Compound; Space group; System; Method; Remark; Result
alpha-quartz O2Si; P3221; aluminum-sodium pair (Al_Si–Na_i), charge -1, spin 1/2, about C1 symmetry, nucleus: O with 1 Si at 1.65 Å, 1 Al at 1.72 Å and 1 Na at 2.19 Å, 1.65 Å from the atom with the most spin; r²SCAN on HSE06 geometries; "this charge is never the stable one; in a test radical the isotropic part was over 25% off the all-electron value"; "isotropic ¹⁷O hyperfine constant A_iso -28.1 MHz; anisotropic part b of the ¹⁷O hyperfine interaction (A∥ = a_iso + 2b) -3.34 MHz"
monoclinic O2Zr; -; scandium-yttrium pair (ScZr–YZr), charge -1, spin 1/2, about C1 symmetry, nucleus: O with 3 Zr at 2.06 to 2.18 Å, 2.68 Å from the atom with the most spin; r²SCAN on HSE06 geometries; "this charge is never the stable one; in a test radical the isotropic part was over 25% off the all-electron value"; "isotropic ¹⁷O hyperfine constant A_iso -13.4 MHz; anisotropic part b of the ¹⁷O hyperfine interaction (A∥ = a_iso + 2b) -12.3 MHz"
alpha-quartz GeO2; P3121; fluorine-silicon pair (FO–SiGe), charge 0, spin 1/2, about C1 symmetry, nucleus: O with 1 Si at 1.62 Å and 1 Ge at 1.75 Å, 3.49 Å from the atom with the most spin; HSE06; this charge is never the stable one; "isotropic ¹⁷O hyperfine constant A_iso -7.39 MHz; anisotropic part b of the ¹⁷O hyperfine interaction (A∥ = a_iso + 2b) -0.58 MHz; CQ(¹⁷O) -6.74 MHz; quadrupole asymmetry parameter 0.43; N↑ − N↓ in the atom's Voronoi cell 0.009 electrons; integrated s spin density inside the atomic PAW sphere 0.001 electrons"
B1 MgO; -; gallium-lithium pair (GaMg–LiMg), charge +1, spin 1/2, about Cs symmetry, nucleus: O with 1 Ga at 1.99 Å, 4 Mg at 2.08 to 2.18 Å and 1 Li at 2.18 Å, 3.0 Å from the atom with the most spin, mean of 2 alike; HSE06; HSE06, which gave the structure, may spread the hole too far; "isotropic ¹⁷O hyperfine constant A_iso -1.41 MHz; anisotropic part b of the ¹⁷O hyperfine interaction (A∥ = a_iso + 2b) -3.65 MHz; CQ(¹⁷O) -2.72 MHz; quadrupole asymmetry parameter 0.36; N↑ − N↓ in the atom's Voronoi cell 0.020 electrons; spin-up minus spin-down p occupation in the atom's PAW sphere 0.018 electrons"
beta-Ga2O3; C2/m; In on Ga's site next to Mg on Ga's site, charge 0, spin 1/2, on the Ga site with 6 O at a mean 2.00 Å and the Ga site with 6 O at a mean 2.00 Å, about C1 symmetry, nucleus: O with 2 Ga at 1.80 to 1.82 Å and 1 Mg at 1.97 Å, 2.87 Å from the atom with the most spin; DD-PBE0 on HSE06 geometries; -; "isotropic ¹⁷O hyperfine constant A_iso -5.01 MHz; anisotropic part b of the ¹⁷O hyperfine interaction (A∥ = a_iso + 2b) -4.78 MHz; CQ(¹⁷O) 5.49 MHz; N↑ − N↓ in the atom's Voronoi cell 0.025 electrons"
HfZrO4; Pc; F on O's site next to W on Hf's site, polar orthorhombic phase, Hf and Zr in alternate (001) planes, charge 0, spin 3/2, on the O site with 2 Hf and 1 Zr at a mean 2.11 Å, about C1 symmetry, nucleus: O with 1 Hf at 2.04 Å and 2 Zr at 2.04 to 2.15 Å, 2.8 Å from the atom with the most spin; PBEsol on HSE06 geometries; -; "isotropic ¹⁷O hyperfine constant A_iso -9.46 MHz; anisotropic part b of the ¹⁷O hyperfine interaction (A∥ = a_iso + 2b) -0.99 MHz; CQ(¹⁷O) -1.05 MHz; N↑ − N↓ in the atom's Voronoi cell 0.042 electrons"
sapphire (Al2O3); -; zinc-zinc pair (ZnAl–ZnAl), charge +1, spin 3/2, about C1 symmetry, nucleus: O with 3 Al at 1.89 to 1.96 Å and 1 Zn at 2.14 Å, 2.48 Å from the atom with the most spin; HSE06; the ground state is unsure; "isotropic ¹⁷O hyperfine constant A_iso -11.9 MHz; anisotropic part b of the ¹⁷O hyperfine interaction (A∥ = a_iso + 2b) -23.0 MHz; CQ(¹⁷O) -7.35 MHz; quadrupole asymmetry parameter 0.41; N↑ − N↓ in the atom's Voronoi cell 0.419 electrons; integrated s spin density inside the atomic PAW sphere 0.008 electrons"
monoclinic HfO2; -; lutetium at the hafnium position (LuHf), charge +1, spin 1, about C1 symmetry, nucleus: O with 3 Hf at 2.05 to 2.17 Å, 3.86 Å from the atom with the most spin; r²SCAN on HSE06 geometries; "a lower, rearranged state exists; in a test radical the isotropic part was over 25% off the all-electron value"; "isotropic ¹⁷O hyperfine constant A_iso -12.4 MHz; anisotropic part b of the ¹⁷O hyperfine interaction (A∥ = a_iso + 2b) -12.8 MHz"
B4 OZn; -; silver-vacancy pair (AgZn–VZn), charge +1, spin 1, about C1 symmetry, nucleus: O with 3 Zn at 2.01 Å, with the most spin; PBEsol on HSE06 geometries; the ground state is unsure; "isotropic ¹⁷O hyperfine constant A_iso -8.26 MHz; anisotropic part b of the ¹⁷O hyperfine interaction (A∥ = a_iso + 2b) -25.2 MHz; CQ(¹⁷O) -2.59 MHz; N↑ − N↓ in the atom's Voronoi cell 0.403 electrons"
rutile TiO2; P42/mnm; Pt on Ti's site, charge -1, spin 1/2, about D2h symmetry, nucleus: O with 2 Ti at 1.91 to 1.95 Å and 1 Pt at 2.02 Å, 2.02 Å from the atom with the most spin, mean of 4 alike; DD-PBE0 on HSE06 geometries; -; "isotropic ¹⁷O hyperfine constant A_iso -12.4 MHz; anisotropic part b of the ¹⁷O hyperfine interaction (A∥ = a_iso + 2b) -1.02 MHz; CQ(¹⁷O) -6.02 MHz; N↑ − N↓ in the atom's Voronoi cell 0.006 electrons"
HfO4Si; I41/amd; yttrium-vacancy pair (YHf–VO), charge 0, spin 1/2, about Cs symmetry, nucleus: O with 1 Si at 1.63 Å and 2 Hf at 2.11 to 2.31 Å, 3.29 Å from the atom with the most spin, mean of 2 alike; DD-PBE0 on HSE06 geometries; this charge is never the stable one; "isotropic ¹⁷O hyperfine constant A_iso -3.96 MHz; anisotropic part b of the ¹⁷O hyperfine interaction (A∥ = a_iso + 2b) -1.67 MHz; N↑ − N↓ in the atom's Voronoi cell 0.019 electrons"
rutile O2Sn; P42/mnm; tantalum-zinc pair (TaSn–ZnSn), charge 0, spin 1/2, about Cs symmetry, nucleus: O with 2 Sn at 2.14 to 2.17 Å and 1 Zn at 2.27 Å, with the most spin; HSE06; -; "isotropic ¹⁷O hyperfine constant A_iso -51.2 MHz; anisotropic part b of the ¹⁷O hyperfine interaction (A∥ = a_iso + 2b) -133 MHz; CQ(¹⁷O) -14.0 MHz; quadrupole asymmetry parameter 0.37; N↑ − N↓ in the atom's Voronoi cell 0.921 electrons; integrated s spin density inside the atomic PAW sphere 0.013 electrons"
hexagonal La2O3; P-3m1; Si on La's site next to Sr on La's site, charge +1, spin 1/2, about C1 symmetry, nucleus: O with 4 La at 2.37 to 2.45 Å, 2.88 Å from the atom with the most spin; DD-PBE0 on HSE06 geometries; a lower, rearranged state exists; "isotropic ¹⁷O hyperfine constant A_iso -4.38 MHz; anisotropic part b of the ¹⁷O hyperfine interaction (A∥ = a_iso + 2b) -6.21 MHz; CQ(¹⁷O) -0.85 MHz; N↑ − N↓ in the atom's Voronoi cell 0.034 electrons"